CCSD(T)//ωB97X-D3(BJ) run on gas-phase DEA reaction SnF2Br + e⁻ → SnFBr⁻ + F (remark: not checked against measurements) finished: thermochemical threshold energy at 0 K = 1.39 eV
HSE06-D3(BJ)//r²SCAN+rVV10 run on a-Si3N4 with an areal density of 4.3 per nm² for NH2 and 4.3 per nm² for NH, reaction N-H* + MoO2Cl2 → N-MoO2Cl* + HCl at a full inhibitor layer of acetylacetone (enol) (bound by Hacac + NH2* → C5H7O2* + NH3; 3.4 per nm²), less one molecule per cell,, 1.16 nm² supercell (remark: not checked against measurements; its edge-sharing tetrahedra may be unusually reactive; one patch of a glass that a learned potential made; the slab has a lower form) finished: transition-state energy (relative to the separated reactants) = 0.11 eV, activation barrier (from the adsorbed state) = 1.06 eV, reaction energy (from the separated reactants to the adsorbed products) = -0.10 eV, reaction energy (from the separated reactants to the separated products) = 0.26 eV
RPBE on rescaled rev-vdW-DF2 geometries run on one carbon atom incorporated in delta-phase Ni2Si at the nickel lattice site 4.4 Å below the (100) surface terminated by nickel, cell edges b₀ < a₀ < c₀, C sits off the site in the optimized structure (remark: the same calculation in rev-vdW-DF2 missed its lab check on pure metals; the clean slab may be magnetic) finished: substitution energy (C taken from gaseous CH4 minus 2 H2, Ni returned to ferromagnetic solid Ni) = 5.01 eV
r²SCAN on r²SCAN+rVV10 geometries run on a-AlN, one H2 molecule (remark: not checked against measurements; a learned potential made the glass; for the intact gas, which may also react with the glass) finished: solution energy at the lowest site (from the free gas, negative if bound, median over 5 cells) = 0.69 eV
ωB97M-V//ωB97X-D3(BJ) run on electron-induced dipolar dissociation of gaseous GaH(OH) into H⁻ and Ga(OH)⁺ (remark: not checked against measurements) finished: thermochemical threshold energy at 0 K = 9.86 eV
r²SCAN+rVV10 run on polar orthorhombic Hf0.5Zr0.5O2 with Ce substituting for 12.5% of the cations, zero pressure, single Hf14Zr14Ce4O64 SQS realization, lowest switching path found with all atoms free to move independently, 32 f.u. (remark: the saddle is unconfirmed) finished: volume per cation site (at the transition state) = 34.42 Å³, calculated band gap (at the transition state) = 2.5 eV
harmonic transition-state theory on optB88-vdW//rev-vdW-DF2 run on the reaction CH* → C* + H* on Si-terminated CoSi2(111) (remark: the same calculation in rev-vdW-DF2 missed its lab check on barriers; the surface itself rearranges) finished: log10 of the forward rate constant in s⁻¹ (200 °C) = 1.2, log10 of the forward rate constant in s⁻¹ (300 °C) = 3.3, log10 of the forward rate constant in s⁻¹ (400 °C) = 4.9, log10 of the backward rate constant in s⁻¹ (300 °C, per site at unit coverages) = 7.3
ωB97X-D3(BJ) run on gaseous RhOCl⁻, quartet, anion of: chlorooxorhodium finished: harmonic wavenumber (mode 1 of 4 in ascending order) = 119 cm-1, harmonic wavenumber (mode 2 of 4 in ascending order) = 121 cm-1, harmonic wavenumber (mode 3 of 4 in ascending order) = 291 cm-1, harmonic wavenumber (mode 4 of 4 in ascending order) = 855 cm-1
HSE06 on r²SCAN geometries run on a-In-Zn-O (cation ratio In:Zn = 1:3), Zn atom (bonded to 4 O at 1.90 to 2.04 Å) (the lower in coupling of 2 such), quenched structure 2, no defects (remark: such values missed their lab check; a learned potential made the glass) finished: quadrupole coupling C_Q of ⁶⁷Zn = 18.5 MHz
RPBE//rev-vdW-DF2 run on the reaction SiCl2CH3* → CH3* + SiCl2* on Si-terminated IrSi(011) (axes b < a < c) (remark: not checked against measurements) finished: reaction energy (each species adsorbed separately) = -0.47 eV
RPBE//rev-vdW-DF2 run on CH2CHCH on Ni(111) (remark: the same calculation in rev-vdW-DF2 missed its lab check) finished: formation energy (against CH4(g) and H2(g)) = 3.89 eV
ωB97M-V//ωB97X-D3(BJ) run on the gas-phase dissociative electron attachment e⁻ + SiH3(SiMe3) → SiH2(SiMe3)⁻ + H (remark: not checked against measurements) finished: thermochemical threshold energy at 0 K = 2.14 eV
transition-state theory on rev-vdW-DF2//r²SCAN+rVV10 run on bare W(110), diethyl disulfide adsorbed, 1.13 nm² cell (remark: this method missed its lab check on desorption; a lower, reacted state exists) finished: Arrhenius activation energy of molecular desorption (250 °C) = 2.14 eV, log10 of the rate constant of molecular desorption in s⁻¹ (150 °C) = -7.8, log10 of the rate constant of molecular desorption in s⁻¹ (250 °C) = -2.9, log10 of the rate constant of molecular desorption in s⁻¹ (350 °C) = 0.4, log10 of the rate constant of molecular desorption in s⁻¹ (450 °C) = 2.7
HSE06 run on cuprite cuprous oxide, Mg_{Cu} defect finished: distance from the Mg atom to its nearest neighbour, O (charge +1) = 1.88 Å, displacement of the Mg atom from the lattice site (charge +1) = 0.01 Å, distance from the Mg atom to its nearest neighbour, O (charge 0) = 1.90 Å, displacement of the Mg atom from the lattice site (charge 0) = 0.01 Å
optB88-vdW//r²SCAN+rVV10 run on a-TiO2 with an OH site density of 4.1 sites/nm², reaction [C4H9O3P]H* + MoCl5 → [C4H9O3P]MoCl4* + HCl at a full inhibitor layer of butylphosphonic acid (bound by BuPO3H2 + OH* → PC4H10O3* + H2O; 3.4 per nm²), 1.46 nm² supercell (remark: not checked against measurements; from a constrained structure, not a true saddle; one patch of a glass that a learned potential made; the products lie above the transition state) finished: transition-state energy (relative to the separated reactants) = -0.44 eV
rev-vdW-DF2//r²SCAN+rVV10 run on surface formed by adsorbing HF on bare MgO(100) at an areal density of 2.8 nm⁻², removal of one surface atom as H2O(g), 1.41 nm² surface cell (remark: not checked against measurements; a rebuilt layer, which a real surface needn't reach; an upper bound) finished: removal energy (at the easiest site found, with any ligands taken from the surface) = 1.84 eV
r²SCAN+rVV10 run on HCl adsorbed on bare diamond(100), with symmetric dimers (2×1), coverage 0.99 per nm², intact (remark: a lower magnetic state wasn't used; at best metastable, as a reacted form is lower in r2SCAN+rVV10) finished: shortest nonbonded distance from adsorbate H to surface C = 1.94 Å, largest change in Cl-H bond length on adsorption = 0.035 Å
r²SCAN run on amorphous InGaZnO4 of low density (5.53 g/cm³), O atom (neighbours Zn at 1.88 Å (which has 2 O), Zn at 1.89 Å (4 O), In at 2.14 Å (5 O); 3.3 Å from the defect) at an O vacancy (charge 0; the missing O was bonded to 2 In, 1 Ga and 1 Zn; nearest metals Zn at 1.5 Å, Ga at 1.6 Å, In at 2.3 Å, In at 2.6 Å and Zn at 3.8 Å) (remark: not checked against measurements; a learned potential made the glass; with the core hole its sign may differ) finished: initial-state O 1s binding-energy shift (relative to its element's mean in the defect-free film) = -0.21 eV, initial-state O 1s binding-energy shift (relative to the same atom without the defect) = -0.26 eV
r²SCAN+rVV10 run on clean Ru(0001) surface, RuO4 adsorbed on a full inhibitor layer of pivalic acid (bound by tBuCOOH → C5H9O2* + ½ H2; 3.8 per nm²), 1.57 nm² supercell (remark: the inhibitors move aside, over an unknown barrier) finished: shortest distance from the molecule's O to the surface's Ru = 1.93 Å, height of the precursor's Ru above the undisturbed layer's top heavy atom = -2.3 Å, net Bader charge of the adsorbed molecule = -1.35 e
HSE06 (relaxed in HSE06) run on amorphous indium gallium zinc oxide (In:Ga:Zn = 3:2:1 in atomic ratio) with interstitial oxygen, incorporated as peroxide when the defect charge is 0, one O forming bonds of 2.10 and 2.12 Å to In, the other of 2.18 Å to Zn and 2.21 Å to In, Fermi level at the CB minimum, chemical potential set by ½O2 (remark: a learned potential made the glass; not checked against measurements, and a related check on crystals missed; one site in one model) finished: formation energy (charge 0) = 0.82 eV, formation energy (charge -2) = -0.89 eV
HSE06 (relaxed in HSE06) run on interstitial H in amorphous In-Zn oxide (In:Zn = 2:1), 168-atom sample no. 2, Fermi level at the conduction band minimum, against ½H2 (remark: a learned potential made the glass; not checked against measurements) finished: formation energy at the most stable site (charge +1) = -1.54 eV, formation energy at the most stable site (charge -1, counting only the hydride at -1) = 0.94 eV
ωB97X-D3(BJ) run on gaseous Mn(MeCp), name: (methylcyclopentadienyl)manganese finished: Hirshfeld charge on the Mn atom = 0.16 e, Hirshfeld charge on the methylcyclopentadienyl ligand = -0.16 e, Hirshfeld spin population on the Mn atom = 5.70, Hirshfeld spin population on the methylcyclopentadienyl ligand = 0.30
HSE06 run on an O vacancy in amorphous In-Ga-Zn oxide (In:Ga:Zn = 3:1:2) (remark: a learned potential made the glass; not checked against measurements; the RPA puts such levels lower in energy; some of its traps are shallow in r2SCAN, and may ionise in a larger cell) finished: standard deviation over samples of the transition level (+2/0, between each charge's most stable site) = 0.17 eV
HSE06 run on cubic boron arsenide (space group F-43m), Mg_{B} defect (remark: may be too deep; not checked against measurements) finished: transition level above valence band (0/-1) = 0.44 eV, transition level below conduction band (0/-1) = 1.39 eV